DFT results

InGaZnO$_4$ in a low-density amorphous state at 4.75 g/cm³, O atom (neighbours Ga at 1.83 Å (which has 4 O), Zn at 1.86 Å (3 O), Ga at 1.92 Å (3 O); 2.27 Å from the defect) at an O vacancy (charge 0; the missing O was bonded to 1 In, 1 Ga and 1 Zn; nearest metals Ga at 1.5 Å, In at 1.9 Å, Zn at 2.2 Å, Ga at 3.3 Å and Ga at 3.4 Å), 1 eV broadening, energies calibrated against the measured ZnO peak by LAK with a full core hole on r2SCAN geometries (remark: such values missed their lab check; a learned potential made the glass) => onset energy of the oxygen K-edge NEXAFS spectrum at the 0.25 Mb level 531.93 eV, O K-edge XAS centroid (528–548 eV) 538.65 eV, photon energy of the 1st of 2 absorption maxima at the oxygen K edge 534.2 eV, absorption peak position E$_{peak}$ at the O K edge (peak 2 of 2) 537.8 eV